Calculated properties

Q: What does PBEsol give for B8 BaO?
A: The cell parameter a is 3.746 angstrom and the length of lattice vector c is 6.538 angstrom.